We ran r2SCAN+rVV10 on an F atom (bonded to 2 Hf of the surface) of reacted MoF6 (split into F5MoO (with O from the slab, on Hf) and F (on Hf)) on hydroxylated monoclinic HfO2(001), with 7.6 bridging OH per nm² (coverage 0.95 per nm²) (remark: other products may be lower) and found that its d$_{min}$(F_ads–Hf_surf) is 2.06 angstrom, its max. F-Hf bond length (adsorbate-substrate) is 2.16 angstrom and its z − z(top heavy atom of the adsorbate-free surface) is -0.2 angstrom.